Simulation summary

Task: estimate the PBE+D3(BJ) result for an atomically thin sheet of dibismuth tritelluride (Bi₂Te₃) in R3̄m, No. 166 (layer count 3).
Answer: electron affinity 4.46 eV
Experiment gives Bi2Te3 (R-3m) an electron affinity of 5.2 eV.

Task: estimate the DFT (PBEsol) result for the (100) face of hafnium(IV) oxide (HfO₂) in Pca2₁, No. 29 (slab thickness = 7.8 Å).
Answer: mean distance to the nearest neighbour 1.994 Å, distance between the film's outermost nuclei 7.298 Å and shortest distance between two atoms 1.963 Å